crystal  symmetry  theory  first-shell C bond distance (max.) [Å]
ordered Ge<sub>0.5</sub>Si<sub>3.5</sub>C  Imm2, #44  DFT (PBEsol)  2.016